Within r2SCAN meta-GGA, Mn3OF5 [C2/m] is found to have a total magnetic moment per atom of 1.56 μ_B/atom. Within LAK, Mg4OsN4 [P-43m] (remark: doubtful) is found to have a total magnetic moment per atom of 0.13 μ_B/atom.